Simulation summary

formula & case & functional & shortest bond from adsorbate F to surface Rh [Å] & largest change in C-F bond length on adsorption [Å] & largest change in C-H bond length on adsorption [Å] \\
\hline
CH3F on unpassivated, bare Rh(111) & non-dissociative adsorption, θ = 1.01 nm⁻² & r2SCAN+rVV10 & 2.46 & 0.023 & -0.002 \\